{"formula": "Ti₃Ga(111)", "sg": "#221", "case": "slab thickness = 9.2 Å", "xc": "r2SCAN+SOC", "E_vac − E_F [eV]": 4.29}
{"formula": "Ir₂CoGe₄", "sg": "#12", "xc": "DFT-PBEsol", "heat of formation [eV per atom]": -0.27}
{"formula": "Ti₂Al(10-10)", "sg": "#194", "case": "slab thickness = 15.6 Å", "xc": "hybrid DFT (HSE06)", "remark": "doubtful: it includes the strain energy of another functional's geometry", "surface energy σ [J/m2]": 2.44}
{"formula": "Mg3Cd2HgS6", "sg": "Cm", "case": "neutral Mg vacancy (site 2 of 3), 36-atom cell", "xc": "MGGAC", "net μ_spin per cell [μ_B]": 1.995, "largest local magnetic moment (spin contribution) [μ_B]": 0.257}
{"formula": "Co₂Ni₂Cu₃(10-11)", "sg": "#166", "case": "slab thickness = 8.5 Å", "xc": "DFT (r2SCAN)", "magnetic moment per atom [Bohr magnetons per atom]": 0.76}
{"formula": "Rh₈Pt₃", "sg": "#12", "xc": "DFT (r2SCAN)", "lattice parameter a [angstrom]": 8.576, "unit-cell parameter b [angstrom]": 3.839, "c [angstrom]": 9.795}
{"formula": "InGaSSe", "sg": "#8", "xc": "r2SCAN+D3(BJ)", "reciprocal of the direction-averaged inverse hole effective mass [m_e]": 0.335}
{"formula": "Li2AgAsS4", "sg": "I-42m", "xc": "DFT (r2SCAN)", "mean atomic volume [A^3/atom]": 21.0}